tetragonal Ti3Ru2Cu in P4/mmm, tetragonal was studied in PET-OMAD-S (machine-learned potential), where its elastic stiffness coefficient c44 equals 75.80 GPa, its Poisson's ratio (Voigt–Reuss–Hill average) equals 0.307, its longitudinal sound velocity vl (polycrystalline) equals 5.835 km/s, its isotropic aggregate VS equals 3.077 km/s and its elastic-constant Debye temperature TD equals 423.9 K.
Y incorporated on the Nb sublattice (Y_Nb) in cubic Nb3Te in Pm-3n, cubic (1 in 24) was studied in rev-vdW-DF2, where its average DOS within approximately ±0.4 eV of the Fermi level equals 0.544 states/eV per atom.
Cu incorporated on the Ni sublattice (Cu_Ni) (next to 5 Co, 4 Ni and 3 Pd) in monoclinic Co4Pd3Ni3 in Cm, monoclinic (1 in 9) was studied in DFT (PBEsol), where its substitutional energy equals 0.13 eV.
Within hybrid DFT (HSE06), Pd substituting for Pt (next to 10 Pt and 2 Ru) in RuPt8 in I4/mmm (1 in 24) is found to have an average DOS within approximately ±0.4 eV of the Fermi level of 1.056 states/eV per atom.
Within MACE-MPA-0 (machine-learned potential), Ga incorporated on the Ge sublattice (Ga_Ge) in monoclinic TiGeN2O in Cc, monoclinic (1 in 6) is found to have a substitutional energy of -0.45 eV.
Within DFT (LDA), As incorporated on the Se sublattice (As_Se) (site 1 of 5) in monoclinic Hf2Pt3Se5Te5 in Cm, monoclinic (1 in 10) is found to have an average DOS within approximately ±0.4 eV of the Fermi level of 0.215 states/eV per atom.
monoclinic Ni5Si in C2/m, monoclinic was studied in DFT (PBEsol), where its magnetic moment equals 0.03 Bohr magnetons per atom.
Within HISS, the (010) surface of Ga3Al2P4Sb in Cm (7.9 Å film) is found to have an ionization potential of 6.01 eV.
Within EAM (force field), cubic ZrTiTa12W2 in Fm-3, cubic is found to have a mean atomic volume of 18.6 Å^3/atom.
Within DFT (PBEsol), Sn incorporated on the Pd sublattice (Sn_Pd) in rhombohedral Cr3PdN in R-3m, rhombohedral (1 in 7) (remark: not the ground state; doubtful) is found to have a substitutional energy of -0.22 eV.
The (001) face of cubic neptunium dodecaboride in Fm-3m, cubic (11.1 Å film) was studied in PBEsol+SOC (remark: doubtful), where its E_vac − EF equals 5.12 eV.
The (110) face of tetragonal Sc2NiAg in P4/mmm, tetragonal (9.0 Å film) was studied in DFT (PBEsol), where its E_vac − EF equals 3.45 eV.
Within r2SCAN+rVV10, a neutral vacancy on the Se sublattice (V_Se) in orthorhombic Rb2CoSe2 in Ibam, orthorhombic (30-atom cell) (remark: not the ground state) is found to have a net magnetic moment of the simulation cell (spin only) of 16 Bohr magnetons and a largest on-site spin moment of 2.424 Bohr magnetons.
A neutral vacancy on the F sublattice (V_F) (next to 1 Ni) in a sheet of NiBi2F8 (33-atom cell) was studied in hybrid DFT (HSE06) (remark: doubtful), where its theoretical widest band gap in the vicinity of the Fermi level equals 1.894 eV.
Within DFT (PBEsol), the (100) surface of La2Pd2Sn in P4/mbm (7.8 Å film) is found to have an E_vac − EF of 2.73 eV.
The (100) face of orthorhombic BaSr2O3 in Immm, orthorhombic (9.2 Å film) was studied in hybrid DFT (HSE06), where its γ_surf equals 1.10 J/m².